* tetragonal (P42/nmc) Hf0.5Zr0.5O2 with Si on 3.12% of the cation sites and uncompensated vacancies on 3.12% of the O sites, stress-free, one quasi-random Zr16Hf15SiO62 cell: HSE06 on r²SCAN+rVV10 geometries (remark: not checked against measurements) HOMO energy relative to the polar Pca2_1 phase, anion-aligned 0.38 eV, E_CBM − E_CBM(polar Pca21 phase), aligned at the anions -0.15 eV
* Pr:ZrO2 in the antipolar Pbca phase, 12.5 cation% Pr, with compensating V_O on 3.12% of O sites, fully relaxed, single Zr28Pr4O62 SQS: HSE06 on r²SCAN+rVV10 geometries (remark: not checked against measurements; the polar phase is strongly distorted; 4f levels left out) HOMO energy relative to the polar Pca2_1 phase, anion-aligned -0.06 eV, E_CBM − E_CBM(polar Pca21 phase), aligned at the anions -0.06 eV
* P21/c HfO2 with 6.25% of the cations replaced by Sr and 12.5% by Ta, fully relaxed, single Hf26Ta4Sr2O64 SQS: HSE06 on r²SCAN+rVV10 geometries (remark: not checked against measurements) HOMO energy relative to the polar Pca2_1 phase, anion-aligned -0.01 eV, E_CBM − E_CBM(polar Pca21 phase), aligned at the anions -0.05 eV
* m-phase Hf0.75Zr0.25O2 (P21/c) with a germanium content of 3.12% of all cations, fully relaxed, single Hf23Zr8GeO64 SQS: HSE06 on r²SCAN+rVV10 geometries (remark: not checked against measurements) HOMO energy relative to the polar Pca2_1 phase, anion-aligned 0.08 eV, E_CBM − E_CBM(polar Pca21 phase), aligned at the anions -0.22 eV
* P21/c HfO2 with 9.38% of the cations replaced by Ga and 9.38% by V, fully relaxed, single Hf26Ga3V3O64 SQS: HSE06 on r²SCAN+rVV10 geometries (remark: not checked against measurements) HOMO energy relative to the polar Pca2_1 phase, anion-aligned 0.12 eV, E_CBM − E_CBM(polar Pca21 phase), aligned at the anions 0.35 eV